{"compound": "rhombohedral (R3m) InGaZnO4 in which 1.56% of the O is replaced by Br ([Br] = 7.7×10²⁰ cm⁻³)", "system": "crystal with Ga and Zn in separate layers, periodic array of neutral dopants, site beside 1 Ga and 3 Zn, at the undoped r2SCAN lattice, site symmetry 3m", "method": "r²SCAN", "remark": "not checked against measurements", "average bond length around Br [Å]": 2.475, "d_min(Br–NN) [Å]": 2.440, "largest distance from Br to a nearest neighbor [Å]": 2.581, "distance of Br from the ideal lattice position [Å]": 0.33, "average first-nearest-neighbor (1NN) distance at the host site prior to substitution [Å]": 1.988}